Simulation summary

At the PBEsol+DMFT level, RuTiAl (space group I4mm) (sheared by +6.75% between the [110] and [001] axes) shows a largest long-lived d-shell local moment in the paramagnetic state of 0.299 μB, a largest instantaneous d-shell moment m_inst of 1.614 μB and a quasiparticle mass enhancement factor m*/m_b of 1.224.